Computed values

Task: estimate the result of a mean-field microkinetic model on RPBE//rev-vdW-DF2 (worse than guessing on published processes) for thermal ALD of HfSi on Si-terminated HfSi(210) (axes b < c < a) from HfCp2Cl2, then SiHCl3, then H2 (doses: 10 Pa for 2 s then 100 Pa for 10 s then 100 Pa for 10 s, with 5 s purges) (remark: this model missed its lab check; the model has no sink for the precursor's carbon, so any that stays limits growth; some by-products' volatility is assumed; no growth of HfSi; that may be false, as this functional puts deposition too far uphill).
Answer: net Hf gain per ALD cycle at a substrate temperature of 100 °C 0.00 atoms/nm², net Si gain per ALD cycle at a substrate temperature of 100 °C 0.00 atoms/nm², net Hf gain per ALD cycle at a substrate temperature of 200 °C 0.00 atoms/nm², net Si gain per ALD cycle at a substrate temperature of 200 °C 0.00 atoms/nm², net Hf gain per ALD cycle at a substrate temperature of 400 °C 0.00 atoms/nm² and net Si gain per ALD cycle at a substrate temperature of 400 °C 0.00 atoms/nm²